compound & symmetry & case & method & remark & result \\
\hline
C4H5BrClN3 & P-1 & pressure: 1 GPa & rVV10 & - & lowest optical phonon at the zone centre (negative if imaginary) 55.82 cm⁻¹ \\
ZrRuFeSi & F-43m & - & PBEsol & - & lowest optical phonon at the zone centre (negative if imaginary) 236.3 cm⁻¹ \\
Pd7Cu & Fm-3m & - & GFN1-xTB (tight binding) & - & lowest optical phonon at the zone centre (negative if imaginary) 80.50 cm⁻¹ \\
C11H12FIN4O3 & P1 & - & rVV10 & doubtful: the cell isn't fully relaxed & lowest optical phonon at the zone centre (negative if imaginary) 45.54 cm⁻¹ \\
ordered Cs0.5Rb0.5LiTe & P4mm & - & PBEsol & - & lowest optical phonon at the zone centre (negative if imaginary) 53.32 cm⁻¹; mean electronic relative permittivity 4.722; long-wavelength refractive index (mean over directions) 2.173; birefringence (extraordinary less ordinary index) -0.102 \\
Ru5Co3PtNi & P4mm & - & MACE-MPA-0 (machine-learned potential) & - & lowest optical phonon at the zone centre (negative if imaginary) 61.62 cm⁻¹ \\
CoVAl & I4mm & - & PBEsol & - & lowest optical phonon at the zone centre (negative if imaginary) 239.2 cm⁻¹ \\
FeCo2Rh & C2/m & - & PET-OMat-S (machine-learned potential) & - & lowest optical phonon at the zone centre (negative if imaginary) 130.6 cm⁻¹ \\
Sc3CoMn2 & P4/mmm & - & PET-OMat-S (machine-learned potential) & - & lowest optical phonon at the zone centre (negative if imaginary) 102.6 cm⁻¹ \\
ZnIn2Se4 & P-42m & - & PBEsol & - & lowest optical phonon at the zone centre (negative if imaginary) 54.19 cm⁻¹ \\
LaScO & P4/nmm & - & MACE-MPA-0 (machine-learned potential) & - & lowest optical phonon at the zone centre (negative if imaginary) 41.28 cm⁻¹ \\
LuRu2GaC & Cmcm & - & PET-OMat-S (machine-learned potential) & - & lowest optical phonon at the zone centre (negative if imaginary) 85.22 cm⁻¹ \\
KCdInCl6 & P312 & - & r²SCAN & - & lowest optical phonon at the zone centre (negative if imaginary) 50.91 cm⁻¹ \\
ordered Ga2Si1.5Ge0.5O7 & R-3m & - & MACE-MPA-0 (machine-learned potential) & - & lowest optical phonon at the zone centre (negative if imaginary) -56.09 cm⁻¹ \\
AgC5N6H3 & P21/c & +1.2% uniaxial strain along [001] & PBEsol & doubtful: the cell isn't fully relaxed & lowest optical phonon at the zone centre (negative if imaginary) 22.18 cm⁻¹; mean electronic relative permittivity 3.954; long-wavelength refractive index (mean over directions) 1.989 \\
Pb3Hf2S7 & I4/mmm & - & PET-OMat-S (machine-learned potential) & - & lowest optical phonon at the zone centre (negative if imaginary) -104.5 cm⁻¹ \\
TaCoIrAl5 & Pmm2 & - & MACE-MPA-0 (machine-learned potential) & - & lowest optical phonon at the zone centre (negative if imaginary) 74.67 cm⁻¹ \\
HfVCo2B6 & C2/m & - & PBEsol & - & lowest optical phonon at the zone centre (negative if imaginary) 151.6 cm⁻¹ \\
TiCoGeSi & Pmn21 & - & MACE-MPA-0 (machine-learned potential) & - & lowest optical phonon at the zone centre (negative if imaginary) -63.84 cm⁻¹ \\
C2H7ClN4O5 & P21/c & - & rVV10 & - & lowest optical phonon at the zone centre (negative if imaginary) 53.47 cm⁻¹ \\
Li3WO3H3 & R3 & - & vdW-DF & - & lowest optical phonon at the zone centre (negative if imaginary) 161.0 cm⁻¹ \\
Pt3RuNi4 & Pmm2 & - & PBEsol & - & lowest optical phonon at the zone centre (negative if imaginary) 57.67 cm⁻¹ \\
AuIn3P2Te2 & P-4m2 & - & N12 & - & lowest optical phonon at the zone centre (negative if imaginary) 19.90 cm⁻¹ \\
Hf4AlC2As & P-6m2 & - & MACE-MPA-0 (machine-learned potential) & - & lowest optical phonon at the zone centre (negative if imaginary) 58.01 cm⁻¹ \\
Fe3Pd8 & C2/m & - & EAM (force field) & - & lowest optical phonon at the zone centre (negative if imaginary) 65.58 cm⁻¹ \\
MgZn5S3Te3 & P3m1 & - & MACE-MPA-0 (machine-learned potential) & - & lowest optical phonon at the zone centre (negative if imaginary) 19.98 cm⁻¹ \\
RbPbAs & P63mc & - & PET-MAD-S 1.6+D3(BJ) (machine-learned potential) & - & lowest optical phonon at the zone centre (negative if imaginary) 32.62 cm⁻¹ \\
C6H14N4O4Te2 & P-1 & pressure: 1 GPa & r2SCAN+D3(BJ) & - & lowest optical phonon at the zone centre (negative if imaginary) 45.62 cm⁻¹ \\
Ca2PtCuAl4 & Amm2 & - & PBEsol & - & lowest optical phonon at the zone centre (negative if imaginary) 106.5 cm⁻¹ \\
La2Pd2Tl & P4/mbm & - & MACE-MPA-0 (machine-learned potential) & - & lowest optical phonon at the zone centre (negative if imaginary) 41.35 cm⁻¹ \\
ordered Ba2.5Sr0.5LaSn4 & I4/mmm & - & PET-MAD-S 1.6 (machine-learned potential) & - & lowest optical phonon at the zone centre (negative if imaginary) 27.14 cm⁻¹ \\
Na3VTe4 & I-43m & - & PBEsol & - & lowest optical phonon at the zone centre (negative if imaginary) 54.90 cm⁻¹ \\